Computed values

## gas-phase reaction TaCl4(O2CH) → TaCl4 + O2CH
a collision-limit estimate on ωB97M(2)//PBE0-D3(BJ) results
remark: not checked against measurements
common logarithm of an upper bound on the high-pressure-limit rate constant in s⁻¹ at 200 °C: -26.0
common logarithm of an upper bound on the high-pressure-limit rate constant in s⁻¹ at 300 °C: -18.0
common logarithm of an upper bound on the high-pressure-limit rate constant in s⁻¹ at 400 °C: -12.4